Computed values

SiO2-covered Si3N4, Si atom (bonded to 1 O at 1.61 Å, 2 N at 1.67 to 1.81 Å and 1 Br at 2.19 Å; bonded to the added Br; 0.7 Å into the amorphous Si3N4 from the interface) at a Si dangling bond (backed by two N and one O) with added Br (charge 0; 0.2 Å into the amorphous SiO2 from the interface) in a stack | HSE06 ΔSCF (remark: atoms' shifts narrowly missed their lab check; one small model of the interface; the frozen core made Si's shifts 12% too large in test molecules) | EB − ⟨EB⟩ for Si 2p (average taken inside the amorphous Si3N4 without the defect): 0.62 eV
SiO2 on a 4H-SiC(11-20) substrate, Si atom (bonded to 2 O at 1.60 to 1.90 Å, 1 C at 1.90 Å and 1 Si at 2.44 Å; 1.6 Å from the defect's centre; 0.6 Å into the amorphous SiO2 from the interface) at an O vacancy with added H (charge +1; 0.7 Å into the amorphous SiO2 from the interface) in a stack | r²SCAN ΔSCF on HSE06 geometries (remark: atoms' shifts narrowly missed their lab check; one small model of the interface; the passivant doesn't stay bonded at the defect; the frozen core made Si's shifts 12% too large in test molecules) | change in the same atom's Si 2p binding energy on introducing the defect: 0.54 eV
4H-SiC, pair made of a Ga atom occupying a Si lattice site and a C-site vacancy (Ga_{Si}–V_{C}), 4H polytype, charge +1, on the C site with 4 Si at 1.89 Å and the Si site with 4 C at 1.89 to 1.90 Å, atom: Si with 3 C at 1.86 Å, 2.0 Å from the defect | r²SCAN ΔSCF (remark: such values missed their lab check; the frozen core may make Si's shifts 10 to 20% too large) | Si 2p binding energy shift with respect to the corresponding site in the pristine bulk: 0.54 eV | Si 2p core-level shift with respect to the site-averaged pristine bulk value: 0.56 eV | initial-state contribution to the Si 2p core-level shift relative to the same site in the perfect crystal: 1.01 eV | final-state term of the Si 2p CLS (referenced to the equivalent site in the defect-free bulk): -0.47 eV
HfO2/SiO2/(110) Si heterostructure, Si atom (bonded to 4 O at 1.60 to 1.73 Å; 2.3 Å from the defect's centre; 1.1 Å into the amorphous SiO2 from the Si/SiO2 interface at the channel's lower face) at interstitial H (charge +1; 1.5 Å into the amorphous SiO2 from the Si/SiO2 interface at the channel's lower face) in a stack | PBEsol ΔSCF on HSE06 geometries (remark: atoms' shifts narrowly missed their lab check; one small model of the interface; the frozen core made Si's shifts 12% too large in test molecules; includes this model's interface dipole) | BE(Si 2p) − mean BE(Si 2p inside defect-free Si): 3.99 eV | Si 2p binding energy shift due to initial-state effects, relative to the line averaged over the silicon interior before the defect is introduced: 2.35 eV | final-state contribution to the Si 2p core-level shift relative to the mean line inside defect-free Si: 1.64 eV
SiO2 on Si(001), Si atom (bonded to 1 H at 1.50 Å, 1 O at 1.73 Å and 3 Si at 2.35 to 2.53 Å; bonded to the added H; 0.6 Å into the Si from the interface) at a regular Si-Si bond with added H (charge -1; 0.3 Å into the amorphous SiO2 from the interface) in a stack | PBEsol ΔSCF on HSE06 geometries (remark: atoms' shifts narrowly missed their lab check; one small model of the interface; the passivant doesn't stay bonded at the defect; the frozen core made Si's shifts 12% too large in test molecules) | BE(Si 2p) − mean BE(Si 2p inside defect-free Si): -0.09 eV | Si 2p binding energy shift due to initial-state effects, relative to the line averaged over the silicon interior before the defect is introduced: -0.44 eV | final-state contribution to the Si 2p core-level shift relative to the mean line inside defect-free Si: 0.35 eV
HfO2/Si(001) stack, Si atom (bonded to 3 Si at 2.33 to 2.47 Å; 3.8 Å from the defect's centre; 4.3 Å into the Si from the interface) at a Si vacancy (charge 0; 4.6 Å into the Si from the interface) in a stack | PBEsol ΔSCF on HSE06 geometries (remark: atoms' shifts narrowly missed their lab check; one small model of the interface; atoms move off their sites; the defect has rebonded away from its first site; the frozen core made Si's shifts 12% too large in test molecules) | BE(Si 2p) − mean BE(Si 2p inside defect-free Si): 0.30 eV | Si 2p binding energy shift due to initial-state effects, relative to the line averaged over the silicon interior before the defect is introduced: 0.51 eV | final-state contribution to the Si 2p core-level shift relative to the mean line inside defect-free Si: -0.21 eV
HfO2/SiO2 on s-Si0.75Ge0.25(001) (pseudomorphic to Si), Si atom (bonded to 1 O at 1.61 Å, 1 Cl at 2.06 Å and 2 Ge at 2.36 Å; bonded to the added Cl; 0.4 Å into the Si0.75Ge0.25 from the Si0.75Ge0.25/SiO2 interface at the channel's lower face) at a Si dangling bond (backed by two Ge and one O) with added Cl (charge 0; 0.5 Å into the amorphous SiO2 from the Si0.75Ge0.25/SiO2 interface at the channel's lower face) in a stack | r²SCAN ΔSCF on HSE06 geometries (remark: atoms' shifts narrowly missed their lab check; one small model of the interface; the alloy is an ordered stand-in; the frozen core made Si's shifts 12% too large in test molecules) | Si 2p core-level shift (CLS) from the mean binding energy inside the Si0.75Ge0.25 in the absence of the defect: 1.79 eV
monoclinic HfO2(001)/amorphous SiO2 stack, Si atom (bonded to 3 O at 1.61 to 1.67 Å and 1 Si at 2.47 Å; 1.3 Å from the defect's centre; 5.0 Å into the amorphous SiO2 from the interface) at an O vacancy (charge 0; 4.9 Å into the amorphous SiO2 from the interface) in a stack | r²SCAN ΔSCF on HSE06 geometries (remark: atoms' shifts narrowly missed their lab check; one small model of the interface; the frozen core made Si's shifts 12% too large in test molecules) | change in the same atom's Si 2p binding energy on introducing the defect: -0.58 eV
Al2O3/Si(001) stack, Si atom (bonded to 4 Si at 2.35 to 2.37 Å; 4.1 Å from the defect's centre; 8.6 Å into the Si from the interface) at interstitial H (charge +1; 7.8 Å into the Si from the interface) in a stack | PBEsol ΔSCF on HSE06 geometries (remark: atoms' shifts narrowly missed their lab check; one small model of the interface; the frozen core made Si's shifts 12% too large in test molecules) | BE(Si 2p) − mean BE(Si 2p inside defect-free Si): 0.35 eV | Si 2p binding energy shift due to initial-state effects, relative to the line averaged over the silicon interior before the defect is introduced: 0.36 eV | final-state contribution to the Si 2p core-level shift relative to the mean line inside defect-free Si: -0.01 eV
pseudomorphic Si0.5Ge0.5 layer on the Si(001) substrate, Si atom (bonded to 2 Ge at 2.39 Å and 1 Si at 2.48 Å; 2.0 Å from the defect's centre; 4.9 Å into the Si0.5Ge0.5 from the interface) at a Si vacancy (charge 0; 3.5 Å into the Si0.5Ge0.5 from the interface) in a stack | PBEsol ΔSCF on HSE06 geometries (remark: atoms' shifts narrowly missed their lab check; one small model of the interface; the frozen core made Si's shifts 12% too large in test molecules) | Si 2p core-level shift (CLS) from the mean binding energy inside the Si0.5Ge0.5 in the absence of the defect: 0.00 eV | initial-state contribution to the Si 2p core-level shift relative to the mean line position inside defect-free Si0.5Ge0.5: 0.43 eV | Si 2p final-state shift vs. the average peak position in the interior of the pristine Si0.5Ge0.5: -0.43 eV
SiO2 on strained Si0.5Ge0.5(001) lattice-matched in plane to Si, Si atom (bonded to 3 O at 1.63 to 1.66 Å and 1 Si at 2.56 Å; 1.4 Å from the defect's centre; 3.2 Å into the amorphous SiO2 from the interface) at an O vacancy (charge 0; 2.2 Å into the amorphous SiO2 from the interface) in a stack | r²SCAN ΔSCF on HSE06 geometries (remark: atoms' shifts narrowly missed their lab check; one small model of the interface; the alloy is an ordered stand-in; the frozen core made Si's shifts 12% too large in test molecules) | change in the same atom's Si 2p binding energy on introducing the defect: -0.85 eV
commensurate Si on Si0.75Ge0.25(001), Si atom (bonded to 4 Si at 2.36 to 2.37 Å; 4.1 Å from the defect's centre; 0.7 Å into the Si from the interface) at interstitial H (charge +1; 1.3 Å into the Si from the interface) in a stack | PBEsol ΔSCF on HSE06 geometries (remark: atoms' shifts narrowly missed their lab check; one small model of the interface; the frozen core made Si's shifts 12% too large in test molecules) | change in the same atom's Si 2p binding energy on introducing the defect: 0.24 eV | initial-state Si 2p binding energy shift relative to the same atom in the defect-free structure: 0.25 eV | final-state term of ΔEB(Si 2p) relative to the same atom in the defect-free model: -0.01 eV